Ti4Co3Cu (Pmmm) (shear strain of +1.5% between the [100] and [010] directions) was studied in r²SCAN (remark: doubtful), where its average nearest-neighbor distance ⟨dNN⟩ equals 2.585 Å, its shortest bond length from Cu to its first coordination sphere equals 2.591 Å and its distance from Cu to its farthest first-shell neighbor equals 2.631 Å.

In2Ga4PAs5 (Pmm2) (uniaxial [001] strain of -3.6%, laterally clamped) was studied in HSE06, where its average nearest-neighbor distance ⟨dNN⟩ equals 2.429 Å, its shortest bond length from Ga to its first coordination sphere equals 2.350 Å and its distance from Ga to its farthest first-shell neighbor equals 2.448 Å.

CaZnGe (P4/nmm) (with the lattice vectors of CaZnSn) was studied in r²SCAN, where its average nearest-neighbor distance ⟨dNN⟩ equals 2.892 Å and its ⟨dNN⟩ (Ge site, 4-fold coordination) equals 2.746 Å.

CuSc2O (R3m) (+3% biaxial strain parallel to (0001), zero out-of-plane strain) was studied in r²SCAN, where its average nearest-neighbor distance ⟨dNN⟩ equals 2.405 Å, its shortest bond length from Sc to its first coordination sphere equals 2.260 Å and its distance from Sc to its farthest first-shell neighbor equals 2.356 Å.

Hg3Sn2Se4Te (R3m) was studied in r²SCAN (remark: doubtful), where its average nearest-neighbor distance ⟨dNN⟩ equals 2.915 Å.

calcium metagermanate (CaGeO3) (Cmcm) (with the lattice vectors of CaSnO3) was studied in r²SCAN, where its average nearest-neighbor distance ⟨dNN⟩ equals 2.079 Å and its ⟨dNN⟩ (Ge site, 6-fold coordination) equals 2.013 Å.

Cd3BeN2O (P4/mmm) (with the lattice vectors of Ca3BeN2O) was studied in r²SCAN, where its average nearest-neighbor distance ⟨dNN⟩ equals 2.001 Å and its mean distance between the Cd site and its first-shell neighbors equals 2.459 Å.

Within r²SCAN, Ga5P4Sb (I-4) (with the lattice vectors of In5P4Sb) is found to have an average nearest-neighbor distance ⟨dNN⟩ of 2.571 Å and a ⟨dNN⟩ (Ga site, 4-fold coordination) of 2.614 Å.

Within r2SCAN+rVV10, 2H-MoTe2 (P63/mmc) (-1.5% uniaxial strain along [0001], other dimensions held) is found to have an average nearest-neighbor distance ⟨dNN⟩ of 2.722 Å, a shortest bond length from Te to its first coordination sphere of 2.722 Å and a distance from Te to its farthest first-shell neighbor of 2.722 Å.

SrTiPt2In (I-4m2) (with the lattice vectors of SrTiPt2Al) was studied in r²SCAN, where its average nearest-neighbor distance ⟨dNN⟩ equals 2.720 Å and its ⟨dNN⟩ (In site, 4-fold coordination) equals 2.636 Å.

Zr6GaSi (Pm-3) (with the lattice vectors of Nb6GaSi) was studied in PBEsol, where its average nearest-neighbor distance ⟨dNN⟩ equals 2.615 Å and its ⟨dNN⟩ (Zr site, 14-fold coordination) equals 2.959 Å.

H (Pa-3) (at 1 GPa) was studied in HSE06+D3, where its average nearest-neighbor distance ⟨dNN⟩ equals 0.744 Å, its shortest bond length from H to its first coordination sphere equals 0.744 Å and its distance from H to its farthest first-shell neighbor equals 0.744 Å.

ScGa2N3 (Immm) (with the lattice vectors of ScIn2N3) was studied in r²SCAN, where its average nearest-neighbor distance ⟨dNN⟩ equals 2.244 Å and its ⟨dNN⟩ (Ga site, 6-fold coordination) equals 2.289 Å.

Within r²SCAN, Al5N2P2As (Imm2) (with the lattice vectors of Ga5N2P2As) is found to have an average nearest-neighbor distance ⟨dNN⟩ of 2.185 Å and a mean distance between the Al site and its first-shell neighbors of 2.207 Å.

double perovskite barium magnesium tungstate (Fm-3m) was studied in r²SCAN (remark: doubtful: two programs disagree under PBEsol), where its average nearest-neighbor distance ⟨dNN⟩ equals 2.142 Å and its ⟨dNN⟩ (W site, 6-fold coordination) equals 1.938 Å.

chalcopyrite LiInTe2 (I-42d) (+2.4% biaxial strain in the (110) plane, other dimensions held) was studied in r²SCAN, where its average nearest-neighbor distance ⟨dNN⟩ equals 2.824 Å, its shortest bond length from In to its first coordination sphere equals 2.829 Å and its distance from In to its farthest first-shell neighbor equals 2.836 Å.

Ga4SnBi2Se (I-42m) (with the lattice vectors of Ga4SnSb2Se) was studied in r²SCAN, where its average nearest-neighbor distance ⟨dNN⟩ equals 2.589 Å and its ⟨dNN⟩ (Bi site, 4-fold coordination) equals 2.675 Å.

Cs2MgI2Cl2 (I4/mmm) (uniaxial [100] strain of -2.25%, laterally clamped) was studied in r²SCAN, where its average nearest-neighbor distance ⟨dNN⟩ equals 2.972 Å, its shortest bond length from Cl to its first coordination sphere equals 2.598 Å and its distance from Cl to its farthest first-shell neighbor equals 2.658 Å.

Within r²SCAN, TaRuRhGa (F-43m) (with the lattice vectors of ZrRuRhGa) is found to have an average nearest-neighbor distance ⟨dNN⟩ of 2.713 Å and a ⟨dNN⟩ (Ta site, 8-fold coordination) of 2.713 Å.

Pb4S3Se (P4/mmm) (with the lattice vectors of Ca4S3Se) was studied in r²SCAN, where its average nearest-neighbor distance ⟨dNN⟩ equals 2.860 Å and its ⟨dNN⟩ (Pb site, 6-fold coordination) equals 2.883 Å.

HfZrNbTe6 (P3m1) (+1.6% biaxial strain in the (0001) plane, other dimensions held) was studied in r2SCAN+rVV10, where its average nearest-neighbor distance ⟨dNN⟩ equals 2.875 Å, its shortest bond length from Zr to its first coordination sphere equals 2.898 Å and its distance from Zr to its farthest first-shell neighbor equals 2.899 Å.

bismuthinite (bismuth sulfide) (shear strain of +3.6% between the [010] and [100] directions) was studied in HSE06+D3, where its average nearest-neighbor distance ⟨dNN⟩ equals 2.625 Å, its shortest bond length from S to its first coordination sphere equals 2.588 Å and its distance from S to its farthest first-shell neighbor equals 3.034 Å.

Within r2SCAN+rVV10, Zn4Se3Te (Pmm2) (shear strain of +1.8% between the [100] and [001] directions) is found to have an average nearest-neighbor distance ⟨dNN⟩ of 2.528 Å, a shortest bond length from Te to its first coordination sphere of 2.663 Å and a distance from Te to its farthest first-shell neighbor of 2.674 Å.

barium carbonate (BaCO3) (R32) (with the lattice vectors of SrCO3) was studied in HSE06, where its average nearest-neighbor distance ⟨dNN⟩ equals 1.527 Å and its ⟨dNN⟩ (Ba site, 6-fold coordination) equals 2.537 Å.

Cu2CdPbS2Se2 (C2) (with the lattice vectors of Cu2CdGeS2Se2) was studied in r²SCAN, where its average nearest-neighbor distance ⟨dNN⟩ equals 2.316 Å and its ⟨dNN⟩ (Pb site, 4-fold coordination) equals 2.570 Å.

Within PBEsol, Pd2PtAu (P4/mmm) (on the lattice of Pd2CoAu) is found to have an average nearest-neighbor distance ⟨dNN⟩ of 2.697 Å and a ⟨dNN⟩ (Pt site, 12-fold coordination) of 2.705 Å.

Within HSE06, RbBaBi (P63/mmc) (with the lattice vectors of RbBaSb) is found to have an average nearest-neighbor distance ⟨dNN⟩ of 3.607 Å and a ⟨dNN⟩ (Bi site, 11-fold coordination) of 3.828 Å.

Within r²SCAN, Sc3NiCu2 (P4/mmm) (on the lattice of Sc3NiZn2) is found to have an average nearest-neighbor distance ⟨dNN⟩ of 2.820 Å and a ⟨dNN⟩ (Cu site, 14-fold coordination) of 3.033 Å.

WMoRuPt (Ama2) (with the lattice vectors of NbMoRuPt) was studied in r²SCAN, where its average nearest-neighbor distance ⟨dNN⟩ equals 2.554 Å and its ⟨dNN⟩ (W site, 14-fold coordination) equals 2.900 Å.

Ag2TiInO4 (C2/m) (with the lattice vectors of Ag2CrInO4) was studied in PBEsol, where its average nearest-neighbor distance ⟨dNN⟩ equals 2.052 Å and its ⟨dNN⟩ (Ti site, 6-fold coordination) equals 2.038 Å.

wurtzite BP (P63mc) (+1.6% uniaxial strain along [11-20], other dimensions held) was studied in r²SCAN, where its average nearest-neighbor distance ⟨dNN⟩ equals 1.961 Å, its shortest bond length from B to its first coordination sphere equals 1.961 Å and its distance from B to its farthest first-shell neighbor equals 1.982 Å.

211 MAX phase Ta2AlC (+2.4% biaxial strain parallel to (10-10), zero out-of-plane strain) was studied in r²SCAN, where its average nearest-neighbor distance ⟨dNN⟩ equals 2.370 Å, its shortest bond length from Ta to its first coordination sphere equals 2.188 Å and its distance from Ta to its farthest first-shell neighbor equals 2.204 Å.